r2SCAN+rVV10 predicts that a surface Ga atom (bonded to 4 O; 1.7 Å below the adsorbate-free surface's top heavy atom) beside the adsorbed product of the step O-In(acac)2* + H2O → O-In(OH)(acac)* + Hacac (earlier: In(acac)3 binds at O-H and loses acac as Hacac) on amorphous InGaZnO$_{4}$ with a surface OH density of 6.9 nm⁻² (adsorbed at a surface density of 0.86 × 10¹⁴ per cm²) (remark: one small patch, and a learned potential made the glass; the surface is metastable, as it has a lower form; the product may have lower forms) has a shortest bond length Ga-O of 1.82 Å and a longest bond length Ga-O of 1.88 Å.